Simulation summary

With r2SCAN+rVV10, we obtain for AgBiSeCl2 (Cmcm, no. 63) a volume of 25 A^3/atom.
With HSE06, we obtain for LiBaBr3 (Pnma) a calculated bandgap energy of 4.9 eV.
With HSE06, we obtain for K2NiBr6 (C2/m, no. 12) a calculated bandgap energy of 2.7 eV.
Calculations on Y2Te3 (Fddd, no. 70) with r2SCAN+rVV10 yield a volume of 35 A^3/atom.
Calculations on KNb2F6 (Cc, no. 9) with r²SCAN yield a maximum altermagnetic spin splitting of 0.14 eV, an avg. altermagnetic splitting ΔE_avg of 0.018 eV and an altermagnetic (AM) stabilisation energy ΔE = min(E_non-AM) − min(EAM) of 0.0 meV per magnetic atom.
Calculations on ordered Sr0.5Ca0.5O2 (I-42d, no. 122) with HSE06 yield a calculated bandgap energy of 5.2 eV.
With PBE, we obtain for cubic Na3Sb (Fm-3m, no. 225) a calculated density of 2.96 g/cc, an energy above the convex hull of competing phases of 24 meV per atom and a cohesive energy per atom of 1.91 eV per atom. Measurements on Na3Sb (Na3As type, P63/mmc) find a density of 2.67 g/cm³.
Calculations on LuUO4 (I4/mcm, no. 140) with r²SCAN yield a calculated density of 10.54 g/cc, an energy above the convex hull of competing phases of -49 meV per atom and a cohesive energy per atom of 7.30 eV per atom.
Calculations on LaCuO2 (R-3m, no. 166) with PET-MAD, Reuss's bound at 300 K (on a structure that the potential relaxed and DFT didn't) yield a KR (300 K, MLIP) of 101 GPa. In the lab, LaCuO2 (delafossite, R-3m) shows a bulk modulus of 154 GPa (powder, 298 K, 3rd-order Birch-Murnaghan fit, high-pressure XRD).
With PBE, we obtain for GdMg7 (Im-3m, no. 229) a net spin moment of 1.0 μ_B/atom.
Calculations on Zr6CoSb2 (P-62m) with PBE yield a ΔHf of -0.6 eV per atom.
With r²SCAN, we obtain for SrOsO4 (Pc, no. 7) a largest atomic magnetic moment of 0.62 μ_B, a magnetization of 0.00 T and a min(E_non-FM) − EFM of -77 meV per magnetic atom.
With r²SCAN, we obtain for fergusonite LuNbO4 (C2/c, no. 15) a K0 of 162 GPa.
With r²SCAN, we obtain for LiTiVF6 (C2/c, no. 15) a net spin moment of 0.0 μ_B/atom.
With r2SCAN+U, we obtain for CsCuMnF6 (C2/c, no. 15) a volume of 16 A^3/atom.
With r²SCAN, we obtain for LiBO2 (I-42d) (gap: G0W0, wavelength: 589, thickness: 500) a calculated Kane energy at the minimum direct band gap of 0.00 eV.
Calculations on ScPdCuAu (P4/nmm, no. 129) with r²SCAN yield a calculated density of 10.66 g/cc, a cohesive energy per atom of 4.45 eV per atom and a DOS(EF) of 0.258 per eV per atom.
Calculations on Ti4BeB (P4/nbm, no. 125) with r²SCAN yield a ΔHf of -0.2 eV per atom.
Calculations on Cs2BiInI6 (C2/m) with r²SCAN yield a ΔHf of -1.1 eV per atom.
Calculations on LiMnO(PO4) (P-1, no. 2) with r2SCAN+U yield a net spin moment of 0.0 μ_B/atom.
Calculations on Ni6PdPt (P4/mmm, no. 123) with PBE yield a calculated bandgap energy of 0.0 eV.
Calculations on ZnIn2S4 (I-4, no. 82) with r2SCAN+rVV10 yield a calculated density of 4.24 g/cc, an energy above the convex hull of competing phases of 30 meV per atom and a cohesive energy per atom of 3.56 eV per atom. Experimentally, ZnIn2S4 ((III)a layered polytype, R3m) has a density of 4.38 g/cm³.
With HSE06, we obtain for ordered KW1.5Mo1.5Se3 (P321, no. 150) a calculated bandgap energy of 0.6 eV.
With r²SCAN, we obtain for Na2UO4 (Cmmm, no. 65) a high-frequency dielectric constant ε∞ (r2SCAN) of 3.08.